Simulation summary

Compound	Symmetry	Case	Functional	Remark	Result
hydroxylated α-cristobalite SiO₂(101) (single silanols, 4.9 OH/nm²)	-	band of the Si-O stretch of OH bonded to Si (mixed with the motion of the slab's own bonds; one mode per cell) at the reacting site before the step O-HfCl3* + MeOH → O-HfCl2(OMe)* + HCl (earlier: HfCl4 binds at O-H and loses Cl as HCl), 1.6 nm² surface cell	rev-vdW-DF2	such values missed their lab check in r2SCAN+rVV10	harmonic wavenumber 946 cm-1
monoclinic HfO2	P21/c	Ta on Hf's site next to interstitial H, in its lowest form at each charge	DD-r²SCAN	the supercell may bias an open shell's anisotropy; not checked against measurements	slope of the formation energy with tensile biaxial strain in the (001) plane (charge -1, Fermi level at the valence band top) -83 meV/%; slope of the formation energy with tensile strain under uniaxial stress along [100] (charge -1, Fermi level at the valence band top) -68 meV/%
bare β-Si₃N₄ (0001) surface	-	O atom (bonded to C, and to Si of the surface; one of 3 alike) of intact adsorbed W(CO)6, adsorbed at a surface density of 0.67 × 10¹⁴ per cm²	r²SCAN ΔSCF on r²SCAN+rVV10 geometries	its lab check passed, but had no case like this; the surface is metastable, as it has a lower form	core-level O 1s binding energy (from the vacuum level of the adsorbate-free surface, calibrated to one measured line) 537.09 eV
baddeleyite (ZrO₂)	-	substitutional Cd impurity at the Zr site, spin-polarized, total moment 1 μB at charge state -1 and 0 μB at charge state -2	HISS	one charge is never the lowest (negative U)	mass-weighted displacement ΔQ between the charge states (-1/-2) 2.74 amu^½ Å; largest displacement of an atom between the charge states (-1/-2) 0.17 Å
clean Mo(110)	-	C atom (bonded to 3 C, and to Mo of the surface) of intact adsorbed (2,4-dimethylpentadienyl)(ethylcyclopentadienyl)ruthenium, adsorbed at a surface density of 0.89 × 10¹⁴ per cm²	PBEsol ΔSCF on r²SCAN+rVV10 geometries	not checked against measurements; partly dissociated, with a bond stretched by over 18%	core-level C 1s binding-energy shift (relative to C bonded to 3 C and Ru in gaseous Ru(EtCp)(dmpd), 1.43, 1.43, 1.51 and 2.15 Å from its heavy neighbours, after adding the adsorbate-free surface's work function) -1.34 eV
4H-SiC	-	O–Ga defect pair (O_C–Ga_Si), 4H polytype, charge 0, spin 1/2, on the hexagonal site of Si and the quasi-cubic site of C, about C1 symmetry, nucleus: C with 4 Si at 1.88 to 1.89 Å, 4.58 Å from the atom with the most spin	HSE06	-	principal ¹³C hyperfine value (smallest in size) 28.5 MHz; principal ¹³C hyperfine value (middle in size) 28.6 MHz; principal ¹³C hyperfine value (largest in size) 32.4 MHz; core-polarization part of the isotropic ¹³C hyperfine coupling -0.70 MHz
clean Rh(111)	-	band of the bend of CH bonded to two C and Co (the 5th highest in wavenumber of 6 such; 2 modes per cell) at the reacting site after the step CoCp(CO)2 → Co(C5H5)(CO)* + CO*, 1.0 nm² surface cell	r²SCAN+rVV10	such values missed their lab check in r2SCAN+rVV10; the product may have lower forms	harmonic wavenumber of the band's lowest mode 920 cm-1; harmonic wavenumber of the band's highest mode 934 cm-1
corundum (Al₂O₃)	-	Zn–Si defect pair (Zn_Al–Si_Al), charge 0, atom: O with 1 Si at 1.82 Å, 2 Al at 1.84 to 1.88 Å and 1 Zn at 2.25 Å, 1.8 Å from the defect	r2SCAN	-	Bader charge of O (ground state) -1.64 e; change in the Bader charge of O (from the perfect crystal) 0.04 e
wurtzite AlN	P63mc	Hf on Al's site next to interstitial N, charge +1, spin 1/2, about C1 symmetry, nucleus: Al with 4 N at 1.85 to 1.87 Å, 2.75 Å from the atom with the most spin	PBEsol on HSE06 geometries	the isotropic part lacks core polarization	isotropic ²⁷Al hyperfine coupling a 59.3 MHz; axial ²⁷Al hyperfine coupling b (A∥ = a + 2b) 7.24 MHz
Si dangling bond with three Si back-bonds in the near-interface region of Si(001) covered by SiO₂, model 3	-	0.8 Å into the Si from interface 2, total charge 0, reaction: Si• + H2O → Si-OH + H	r²SCAN+rVV10	one path at one site in one model; the bonds that change differ from those named; the released atom ends up bonded, not free; an end point may not be fully relaxed; the reactants have a lower arrangement; not checked against measurements	forward barrier 0.87 eV
reaction Ti(HN(CH3)2)CpN* → TiCpN* + HN(CH3)2* on N/Ti-terminated TiN(100)	-	-	optB88-vdW//rev-vdW-DF2	the same calculation in rev-vdW-DF2 missed its lab check	activation barrier from the adsorbed reactant 1.04 eV